## hexagonal Zn₄InGaO₇ in P6₃/mmc, -2.4% (0001) biaxial strain
BEEF-vdW results
volume: 12.1 Å³/atom